Pt₃V₂ (I4/mmm, No. 139) | HSEsol | calculated band gap Eg 0.00 eV
L12 Ir₃Ti, Pd dopant on an Ir site (Pd_Ir), 1 in 24 | vdW-DF (remark: doubtful: it includes the strain energy of another functional's geometry) | energy of substitution 0.38 eV
Hf₂ScCaN₄ (Imma, No. 74) | r2SCAN | cell parameter a 6.464 Å | unit-cell parameter b 6.540 Å | lattice parameter c 9.193 Å | calculated density 8.512 g cm⁻³ | average nearest-neighbor distance 2.253 Å | closest atom–atom distance 2.206 Å
ordered RbCl₀.₈I₀.₂(100) surface (C2/m, No. 12), 13.7 Å film | HSE12 | calculated band gap Eg 4.36 eV